According to rev-vdW-DF2, H migration at Mo(100) (toward the bulk) (θ_H = 1.3 atoms/nm², lowest surface minimum → lowest subsurface minimum ≤ 2.15 Å deep) (remark: this method missed its lab check; rough, as the saddle is mainly a motion of other atoms) has a zero-point correction to the barrier of -0.02 eV and a rate prefactor (300 °C) of 7.6e+12 s⁻¹.

According to rev-vdW-DF2, inward hopping of Cl at the Al termination of Al3Ta(110) (1.4 Cl atoms/nm², from the most stable surface site to the most stable site 2.15–5 Å below the surface) (remark: not checked against measurements; rough, as the saddle is mainly a motion of other atoms; the saddle leads to a state with a displaced host atom) has a zero-point correction to the barrier of 0.01 eV.